2H-barium manganese trioxide [P6_3/mmc] by r2SCAN+rVV10 -> shear modulus μ 33 GPa, Young's modulus E 89 GPa
cubic BaPb3S4(310) surface [Pm-3m] by r2SCAN+rVV10 -> surface formation energy 0.42 J/m^2